indium zinc oxide (amorphous, 5 In per 1 Zn), hydroxyl's O at interstitial H (charge +1) by r2SCAN with a full core hole (remark: such values missed their lab check; a learned potential made the glass; some sites include a lasting rearrangement of the glass) → O K-edge XAS center-of-mass shift vs. the same atom with no defect (avg. of 28 sites) 1.03 eV, ΔE_centroid (O K-edge XAS, same atom with defect minus without, min over 28 sites) 0.57 eV, defect-induced shift of the O K-edge XAS centroid for the same atom (highest of 28 sites) 1.42 eV, 1σ scatter of the O K-edge XAS center-of-gravity shift over 28 sites 0.22 eV, 6-site average of the K-edge NEXAFS centroid shift for O bonded to 2 In and 1 Zn, with respect to the same atom in the defect-free cell 0.93 eV, site-matched ΔEc of the O K edge relative to the pristine host, averaged over 17 sites bonded to 3 In 1.05 eV
amorphous In-Ga-Zn-O (In:Ga:Zn = 3:1:1), hydroxyl's O at interstitial H (charge +1) by LAK with a full core hole on r2SCAN geometries (remark: such values missed their lab check; a learned potential made the glass; some sites aren't minima in HSE06; some sites include a lasting rearrangement of the glass) → O K-edge XAS center-of-mass shift vs. the same atom with no defect (avg. of 32 sites) 1.00 eV, ΔE_centroid (O K-edge XAS, same atom with defect minus without, min over 32 sites) 0.58 eV, defect-induced shift of the O K-edge XAS centroid for the same atom (highest of 32 sites) 1.63 eV, 1σ scatter of the O K-edge XAS center-of-gravity shift over 32 sites 0.22 eV, 5-site average of the K-edge NEXAFS centroid shift for O bonded to 2 In and 1 Zn, with respect to the same atom in the defect-free cell 1.04 eV, site-matched ΔEc of the O K edge relative to the pristine host, averaged over 13 sites bonded to 3 In 0.98 eV